scalar-relativistic LDA gives a free pair of neutral xenon and lutetium atoms (most stable electronic state found, E = 0 for the dissociated atoms) (remark: not checked against measurements) an interaction energy at a separation of 0.9 Å of 457.5 eV, an interaction energy at a separation of 1 Å of 295.9 eV, an interaction energy at a separation of 1.1 Å of 196.3 eV, an interaction energy at a separation of 1.2 Å of 132.0 eV, an interaction energy at a separation of 1.3 Å of 90.83 eV and an interaction energy at a separation of 1.4 Å of 63.02 eV.
scalar-relativistic LDA predicts that an isolated pair of neutral Ne and Lu atoms (lowest electronic state found, relative to the separate atoms) (remark: not checked against measurements) has an interaction energy at a separation of 3.25 Å of -0.033 eV.
scalar-relativistic r2SCAN gives an isolated pair of neutral Li and V atoms (lowest electronic state found, relative to the separate atoms) (remark: not checked against measurements) an interaction energy at a separation of 0.07 Å of 8781.7 eV, an interaction energy at a separation of 0.1 Å of 5198.8 eV, an interaction energy at a separation of 0.125 Å of 3667.3 eV, an interaction energy at a separation of 0.15 Å of 2722.3 eV, an interaction energy at a separation of 0.2 Å of 1639.4 eV and an interaction energy at a separation of 0.25 Å of 1048.4 eV.
scalar-relativistic CCSD(T) predicts that a free pair of neutral selenium and cadmium atoms (most stable electronic state found, E = 0 for the dissociated atoms) (remark: not checked against measurements) has an interaction energy at a separation of 0.8 Å of 487.6 eV, an interaction energy at a separation of 0.9 Å of 298.1 eV, an interaction energy at a separation of 1 Å of 182.1 eV, an interaction energy at a separation of 1.1 Å of 113.0 eV, an interaction energy at a separation of 1.2 Å of 71.25 eV and an interaction energy at a separation of 1.3 Å of 45.49 eV.
scalar-relativistic r2SCAN gives an isolated pair of neutral Al and Cl atoms (lowest electronic state found, relative to the separate atoms) (remark: not checked against measurements) an interaction energy at a separation of 0.9 Å of 91.24 eV, an interaction energy at a separation of 1 Å of 62.64 eV, an interaction energy at a separation of 1.1 Å of 41.89 eV, an interaction energy at a separation of 1.2 Å of 26.47 eV, an interaction energy at a separation of 1.3 Å of 15.41 eV and an interaction energy at a separation of 1.4 Å of 7.809 eV.
scalar-relativistic Hartree-Fock predicts that an isolated pair of neutral Pd and Ag atoms (lowest electronic state found, relative to the separate atoms) (remark: not checked against measurements) has an interaction energy at a separation of 0.35 Å of 8501.8 eV, an interaction energy at a separation of 0.4 Å of 5834.1 eV, an interaction energy at a separation of 0.45 Å of 4181.9 eV, an interaction energy at a separation of 0.5 Å of 3098.9 eV, an interaction energy at a separation of 0.6 Å of 1771.4 eV and an interaction energy at a separation of 0.7 Å of 1013.0 eV.
scalar-relativistic LDA predicts that a free pair of neutral technetium and tungsten atoms (most stable electronic state found, E = 0 for the dissociated atoms) (remark: not checked against measurements) has an interaction energy at a separation of 0.8 Å of 619.7 eV, an interaction energy at a separation of 0.9 Å of 361.1 eV and an interaction energy at a separation of 1 Å of 211.3 eV.
scalar-relativistic r2SCAN predicts that an isolated pair of neutral Cs and Hf atoms (lowest electronic state found, relative to the separate atoms) (remark: not checked against measurements; lacks spin-orbit coupling, which matters here) has an interaction energy at a separation of 2 Å of 6.806 eV, an interaction energy at a separation of 2.2 Å of 2.996 eV, an interaction energy at a separation of 2.4 Å of 1.148 eV, an interaction energy at a separation of 2.6 Å of 0.225 eV, an interaction energy at a separation of 2.8 Å of -0.249 eV and an interaction energy at a separation of 3 Å of -0.486 eV.